First-principles data

According to r2SCAN+rVV10, C₇H₁₅NaO₇Te [P2₁] has a bulk modulus of 19 GPa. At the r2SCAN level, Fe₂Ni₃ [C2/m] shows a bulk modulus of 200 GPa. According to r2SCAN, Sc2Pt2InGa3 [Cm] has a bulk modulus of 122 GPa. According to r2SCAN, ordered Mg₀.₅Zn₀.₅Ni₂ [F4̄3m] has a bulk modulus of 156 GPa. According to r2SCAN+rVV10, ordered In₀.₈₇₅Al₀.₁₂₅Sb [F4̄3m] has a bulk modulus of 47 GPa. At the r2SCAN level, PrBi₂O₄Br [P4/mmm] shows a bulk modulus of 69 GPa. At the r2SCAN level, Sc₆Au₅Ga [Cmmm] shows a bulk modulus of 110 GPa. At the r2SCAN level, ZnCo₂Te₄ [Fd3̄m] shows a bulk modulus of 72 GPa. At the r2SCAN+rVV10 level, Ca2LaHfAs4 [P2/m] shows a bulk modulus of 67 GPa. At the r2SCAN level, Sc₂Rh₄ZnIn [P4/mmm] shows a bulk modulus of 167 GPa. At the r2SCAN level, Sc4NiPt5 [C2/m] shows a bulk modulus of 149 GPa. At the r2SCAN level, Ni4PtZn [Cmmm] shows a bulk modulus of 202 GPa. At the r2SCAN level, HfGa₂Al₈ [Immm] shows a bulk modulus of 88 GPa. At the r2SCAN level, MoPt2-type VNi₂ shows a bulk modulus of 235 GPa. According to r2SCAN+rVV10, Ni₂CrTe₃ [P2₁/m] has a bulk modulus of 34 GPa. At the r2SCAN+rVV10 level, YBiSe₃ [P2₁/m] shows a bulk modulus of 34 GPa. At the r2SCAN level, Sr₂RuRhGe₂ [P4̄m2] shows a bulk modulus of 46 GPa. According to r2SCAN, Sr₂MgRh₄Sb₃ [P4̄m2] has a bulk modulus of 100 GPa. According to r2SCAN, ScTi3Fe8 [R3m] has a bulk modulus of 137 GPa. According to r2SCAN, SrCa₂Au₃ [P4/mmm] has a bulk modulus of 51 GPa. At the r2SCAN level, LaCu₆ [P2₁/c] shows a bulk modulus of 105 GPa. According to r2SCAN, YZrSi [P4/nmm] has a bulk modulus of 88 GPa. At the r2SCAN+rVV10 level, Hg₂TeBr₃ [P2₁/c] shows a bulk modulus of 21 GPa. According to r2SCAN, KSn2(PO4)3 [R-3] has a bulk modulus of 60 GPa. At the r2SCAN level, Ca₂AuSi₂ [C2/m] shows a bulk modulus of 44 GPa. At the r2SCAN level, Sc₃NiC₄ [Immm] shows a bulk modulus of 185 GPa. According to r2SCAN, Ta₂Rh₂GaSb [I4̄2d] has a bulk modulus of 185 GPa. According to r2SCAN, Tm3Os [Pnma] has a bulk modulus of 75 GPa. At the r2SCAN level, La7Pd17P12 [C2/m] shows a bulk modulus of 133 GPa. At the r2SCAN level, Ba5(PO4)3Br [P63/m] shows a bulk modulus of 65 GPa. At the r2SCAN+rVV10 level, CaMgBi [I4/mmm] shows a bulk modulus of 43 GPa. At the r2SCAN level, Ag3SeF [R3] shows a bulk modulus of 45 GPa.